| formula | system | method | remark | result |
|---|---|---|---|---|
| reaction Ir(CH2CHCHCH2)(Cp)* → Ir(CH2CHCCH2)(Cp)* + H* on Ir(111) precovered with 5.6 CO per nm² | cell cross-section 1.61 nm^2 | RPBE//rev-vdW-DF2 | the barrier may be too low, as DFT didn't follow the whole path; the saddle is mainly another motion than the bond's breaking; the reactant is unbound in this method, so this means little | E_TS − E_IS, with the adsorbed reactant as initial state 0.62 eV |
| α-cristobalite SiO2(101) with 4.9 single silanols per nm² | reaction O-VO(OiPr)2* + H → O-VO(OiPr)* + iPrOH (ligand's removal by a hydrogen atom; following O-H* + VO(OiPr)3 → O-VO(OiPr)2* + iPrOH; the grafted V is bonded to one O of the surface), 1.63 nm² cell | transition-state theory on r2SCAN+rVV10 | not checked against measurements | log10 of the reaction rate per free site in s⁻¹ from the gas at 1 Torr and 100 °C 3.4; log10 of the reaction rate per free site in s⁻¹ from the gas at 1 Torr and 200 °C 3.8; log10 of the reaction rate per free site in s⁻¹ from the gas at 1 Torr and 300 °C 4.1; log10 of the reaction rate per free site in s⁻¹ from the gas at 1 Torr and 400 °C 4.2 |
| one Cl2 molecule on a free-standing h-BN sheet one atomic layer thick with a hole made by removing 16 atoms in four pyrene-fused rings, its 10 edge atoms each bearing a single H | side-asymmetric relaxed defect, upper side defined by convention | r2SCAN+rVV10 | r2SCAN+rVV10 missed its lab check on the few such cases measured; bonds of the sheet break open; the molecule pulls one of the sheet's atoms from its place; HCl comes free of the sheet; one such state, which may not be the lowest | energy relative to the free gas (dissociated) -2.59 eV |
| InGaZnO4 (indium gallium zinc oxide) | knocked-on oxygen atom, layered, Ga/Zn-ordered structure, axes b < a < c, bonded to 3 In and 1 Zn, 182-atom cell at 0 K, kicked along [-0.74 1 -0.52], 51° from pointing at a bonded neighbour, on a line that passes 0.7 Å from the Ga atom 3.8 Å ahead, one trajectory after a recoil of 17.2 eV | r2SCAN molecular dynamics | may be off, as a trajectory didn't conserve energy well | instantaneous KE of the primary recoil (t = 28.66 fs) 3.23 eV; instantaneous KE of the primary recoil (t = 42.84 fs) 1.25 eV; instantaneous KE of the primary recoil (t = 62.71 fs) 0.86 eV; instantaneous KE of the primary recoil (t = 93.98 fs) 0.12 eV; instantaneous KE of the primary recoil (t = 140.2 fs) 0.24 eV; instantaneous KE of the primary recoil (t = 210.94 fs) 0.23 eV |